DFT results

When a regular As–As bond carrying 2 additional F atoms, near the Al$_2$O$_3$/As-terminated In$_{0.5}$Ga$_{0.5}$As(001) interface (In$_{0.5}$Ga$_{0.5}$As side of interface 2 with Al$_2$O$_3$ (lower In$_{0.5}$Ga$_{0.5}$As(001) face, As-terminated), distance 1.2 Å) is calculated with DFT (r2SCAN) (remark: one site in one model; shallow levels aren't counted; the passivant doesn't stay bonded at the defect; includes a wider rearrangement of the stack), the stable charge with the Fermi level at the VBM of In0.5Ga0.5As is -1 e and the stable charge with the Fermi level at the CBM of In0.5Ga0.5As is -2 e.
We ran hybrid DFT (HSE06) on As replacing Ga near the interface between pseudomorphic In$_{0.5}$Ga$_{0.5}$As and the InP(001) substrate (d = 8.1 Å from interface 1 into In$_{0.5}$Ga$_{0.5}$As, NN: 4 As) (remark: one site in one model; shallow levels aren't counted) and found that its stable charge with the Fermi level at the VBM of In0.5Ga0.5As is 2 e and its stable charge with the Fermi level at the CBM of In0.5Ga0.5As is 0.00 e.